Computed values

r²SCAN predicts that Co4TiSc (F-43m) has a bulk modulus B_0 of 156 GPa. r²SCAN predicts that Fe5VZr4 (P4/mmm) has a σ_abs/V for a small spherical nanoparticle in water at λ = 400–700 nm of 13 μm²/μm³ and a σ_abs/V for a small spherical nanoparticle in water at λ = 700–1350 nm of 4.7 μm²/μm³. r²SCAN gives CdGeN2 (Pna21) an energy separation ΔE to the next valence band of 0.00 eV. r²SCAN gives TiNi10B3 (Fm-3m) an average Bader volume per Ti atom of 9.2 Å³, an average Bader volume per Ni atom of 10.8 Å³ and an average Bader volume per B atom of 7.2 Å³. r²SCAN predicts that Fe2MnTaC (P4/mmm) has an average Bader charge of Ta of 1.08 e, an average Bader charge of Mn of 0.20 e, an average Bader charge of Fe of 0.07 e and an average Bader charge of C of -1.41 e. r²SCAN gives Sn4Rh3 (C2/m) an average volume per atom of 20.0 Å3/atom. r²SCAN predicts that AuPd5 (Cmmm) has a stiffness matrix element C44 of 67.6 GPa, a stiffness matrix element C55 of 71.5 GPa and a stiffness matrix element C66 of 71.7 GPa. r²SCAN predicts that Ni2YbH6 (P6/mmm) has an average volume per atom of 7.5 Å3/atom.